Q: What does r2SCAN+U give for Na2Ni2MnCl8 [C2/m]?
A: The total magnetic moment per atom is 0.00 Bohr magnetons per atom.

Task: estimate the r2SCAN+U+rVV10 result for VMnK₂Cl₆ [Pmc2₁].
Answer: total magnetic moment per atom 0.00 Bohr magnetons per atom

Task: estimate the hybrid DFT (HSE06) result for LaCu3Fe4O12 [C2/m].
Answer: total magnetic moment per atom 0.00 Bohr magnetons per atom

Q: What does DFT (PBE) give for Ca5Ga3 [I4/mcm]?
A: The total magnetic moment per atom is 0.00 Bohr magnetons per atom.

Task: estimate the r2SCAN+rVV10 result for CuRbSb₂Te₄ [Cmcm].
Answer: total magnetic moment per atom 0.00 Bohr magnetons per atom

Q: What does DFT (r2SCAN) give for Si₃O₅F₂ [Ama2]?
A: The total magnetic moment per atom is 0.00 Bohr magnetons per atom.

Q: What does DFT (PBE) give for MoCr₃GaSe₈ [Cm]?
A: The total magnetic moment per atom is 0.23 Bohr magnetons per atom.

Task: estimate the r2SCAN+rVV10 result for VOF [P2₁/c].
Answer: total magnetic moment per atom 0.00 Bohr magnetons per atom

Task: estimate the DFT (r2SCAN) result for Fe₆Na₅Ge₂As₄ [Cmm2].
Answer: total magnetic moment per atom 0.00 Bohr magnetons per atom

Task: estimate the r2SCAN+U result for CeNaCs₂F₆ elpasolite (remark: the magnetic order is undecided).
Answer: total magnetic moment per atom 0.10 Bohr magnetons per atom

Task: estimate the DFT (PBE) result for CaH₂ [Cmce].
Answer: total magnetic moment per atom 0.00 Bohr magnetons per atom

Task: estimate the hybrid DFT (HSE06) result for MgLiF₃ [R3c].
Answer: total magnetic moment per atom 0.00 Bohr magnetons per atom

Task: estimate the DFT (r2SCAN) result for Li₄NH [I4₁/a].
Answer: total magnetic moment per atom 0.00 Bohr magnetons per atom

Q: What does r2SCAN+rVV10 give for AlGeSe [P6₃mc]?
A: The total magnetic moment per atom is 0.00 Bohr magnetons per atom.

Task: estimate the DFT (PBE) result for VFeMnTe₃ [R3m].
Answer: total magnetic moment per atom 0.00 Bohr magnetons per atom

Q: What does DFT (r2SCAN) give for TaWB2O8 [I-4m2]?
A: The total magnetic moment per atom is 0.00 Bohr magnetons per atom.